formula & symmetry & system & functional & largest shift of a host atom [Å] \\
\hline
orthorhombic La₄NP₂Bi & Cmcm, #63 & neutral missing lanthanum atom (next to 2 N), 32-atom simulation cell & DFT-r2SCAN & 0.932 \\
MgPt3O8 & R-3m & neutral Cu interstitial, 48-atom cell & r2SCAN+D3(BJ) & 1.394 \\
TlSe-type InGaSe₂ & - & neutral helium in an interstitial position, 32-atom simulation cell & DFT-r2SCAN & 0.331 \\
C15 RbBi₂ & - & neutral argon in an interstitial position, 24-atom simulation cell & DFT-PBEsol & 0.718 \\